{"compound": "Zn6Se3TeS2", "space_group": "P2", "method": "HSEsol", "remark": "doubtful: it includes the strain energy of another functional's geometry", "energy of mixing from Zn2SeTe and Zn2SeS in the P2 structure [meV/atom]": 14.93}